Simulation summary

PBEsol ΔSCF on r2SCAN geometries predicts that the Mg-Li pair (Mg_Ga–Li_i) in zinc-blende gallium arsenide (charge 0, atom: Li with 4 As at 2.48 to 2.51 Å, 1 Mg at 2.89 Å and 5 Ga at 2.89 to 2.92 Å, part of the defect) (remark: such values missed their lab check, which had only other elements; one k-point can split like atoms by about 0.3 eV; less sure, as charge may have moved towards the hole) has a core-level Li 1s binding-energy shift (relative to Li on Ga's site at charge -2) of 2.43 eV.

r2SCAN ΔSCF predicts that Li on Be's site next to interstitial H in wurtzite BeO [P63mc] (charge 0, atom: Li with 1 H at 1.68 Å, 4 O at 1.73 to 1.87 Å and 3 Be at 2.16 to 2.19 Å, part of the defect) (remark: such values missed their lab check, which had only other elements) has a core-level Li 1s binding-energy shift (relative to Li on Be's site at charge -1) of 1.29 eV, an initial-state part of the Li 1s shift (relative to Li on Be's site at charge -1) of 1.51 eV and a final-state (screening) part of the Li 1s shift (relative to Li on Be's site at charge -1) of -0.22 eV.

PBEsol ΔSCF on r2SCAN geometries predicts that the C-Li pair (CO–LiGa) in monoclinic gallium oxide (charge +2, on the O site with 3 Ga at 1.84 to 1.94 Å, the O site with 4 Ga at 1.87 to 2.07 Å and the Ga site with 6 O at 1.94 to 2.08 Å, atom: Li with 4 O at 1.81 to 2.25 Å and 1 C at 2.39 Å, part of the defect) (remark: such values missed their lab check, which had only other elements) has a core-level Li 1s binding-energy shift (relative to Li on Ga's site at charge -2) of 2.04 eV.